| Compound | Symmetry | Case | Method | Result |
|---|---|---|---|---|
| Mg3Au2In4 | C2/m | - | r²SCAN | mean density of states in a window of roughly ±0.4 eV centred on E_F 0.297 states/eV per atom |
| Au5Cu3 | Cmmm | Ni substituting for Au (site 1 of 3), 1 in 20 | HSE | mean density of states in a window of roughly ±0.4 eV centred on E_F 0.238 states/eV per atom |
| copper germanium selenide (Cu2GeSe3) | No. 157 | point defect Bi_Ge, 1 in 6 | HSE | mean density of states in a window of roughly ±0.4 eV centred on E_F 0.180 states/eV per atom |
| Pt2Cu3 | No. 6 | point defect Cu_Pt^{0} (site 1 of 4), 30-atom cell | r²SCAN | mean density of states in a window of roughly ±0.4 eV centred on E_F 0.487 states/eV per atom |
| Sn3GeS4Se2Te2 | No. 8 | - | rev-vdW-DF2 | mean density of states in a window of roughly ±0.4 eV centred on E_F 0.171 states/eV per atom |
| W3VS7Te | P3m1 | neutral W vacancy (site 3 of 3), 36-atom cell | HSE06+D3(BJ) | mean density of states in a window of roughly ±0.4 eV centred on E_F 0.095 states/eV per atom; spin polarisation near the Fermi level -19.77 %; total magnetization of the cell 3.014 μB; highest spin magnetic moment among all atomic sites 1.035 μB |
| Ta2W3 | No. 69 | - | r²SCAN+SOC | mean density of states in a window of roughly ±0.4 eV centred on E_F 0.564 states/eV per atom |
| Ga4Al4N7As | Cm | - | PBEsol+D3 | mean density of states in a window of roughly ±0.4 eV centred on E_F 0.038 states/eV per atom |
| Co7Ni5 | No. 25 | point defect V_Ni^{0} (next to 5 Co and 7 Ni), 36-atom cell | GAM | mean density of states in a window of roughly ±0.4 eV centred on E_F 1.130 states/eV per atom; spin polarisation near the Fermi level -77.00 %; total magnetization of the cell 46.91 μB; highest spin magnetic moment among all atomic sites 1.878 μB |
| HfTiIr4Zn2 | No. 123 | vanadium at the Ti position, 1 in 4 | r²SCAN+rVV10 | mean density of states in a window of roughly ±0.4 eV centred on E_F 0.367 states/eV per atom |
| Rh3NiZn4 | No. 123 | - | r²SCAN+SOC | mean density of states in a window of roughly ±0.4 eV centred on E_F 0.557 states/eV per atom |
| SrLa3Au4 | No. 123 | point defect Sr_La^{0} (site 3 of 3), 32-atom cell | AM05 | mean density of states in a window of roughly ±0.4 eV centred on E_F 0.776 states/eV per atom |